Calculated properties

r2SCAN meta-GGA run on Mo3NiGe3Si (R3), (0001) face, NM calculation finished: surface energy = 1.78 J/m²
r2SCAN meta-GGA run on MgBeGa (Pnma), (301) surface finished: surface energy = 1.03 J/m²
r2SCAN meta-GGA run on Pd4Sn intermetallic (R-3m), (0001) face finished: surface energy = 1.21 J/m²
r2SCAN meta-GGA run on MgPtGa intermetallic (F-43m), (1 1 1) face finished: surface energy = 0.91 J/m²
r²SCAN+U run on barium chromate(VI) (BaCrO4) (Pnma), (2 1 1) face, NM calculation finished: surface energy = 0.43 J/m²
r2SCAN meta-GGA run on NbV5C3 (C2/m), (20-1) surface finished: surface energy = 2.98 J/m²
r2SCAN meta-GGA run on nickel copper germanide NiCu4Ge (P4/nmm), (0 0 1) face finished: surface energy = 1.34 J/m²
r2SCAN meta-GGA run on platinum copper germanide Pt14CuGe (P-1), (1 2 -1) face finished: surface energy = 1.61 J/m²